{"formula": "InCu4La", "sg": "Cmmm", "xc": "WC", "D(E) averaged from about 0.4 eV below to about 0.4 eV above EF [states/eV per atom]": 0.538}
{"formula": "Sn2Ru3Sc", "sg": "P-3m1", "case": "(10-10)-oriented surface, 7.8 Å thin film", "xc": "DFT-PBEsol", "calculated band gap [eV]": 0.00}
{"formula": "MgLu3Rh3ZnCu", "sg": "Pm", "xc": "PET-OMAD-S (machine-learned potential)", "GH [GPa]": 34.78, "isotropic Young's modulus in the Voigt–Reuss–Hill (VRH) scheme [GPa]": 94.11, "max. Γ phonon freq. (computed cell) [cm-1]": 291.0, "mixing energy relative to MgLu3Rh3Zn2 and MgLu3Rh3Cu2 in the Amm2 structure [meV per atom]": -2.905, "Voigt-Reuss-Hill Poisson ratio ν_VRH": 0.353, "aggregate compressional wave velocity VP [km/s]": 3.862}
{"formula": "TaHf4Se5Te5", "sg": "P3m1", "xc": "r²SCAN+D3(BJ)", "lattice constant a [Å]": 3.807, "c-axis lattice parameter [Å]": 32.61}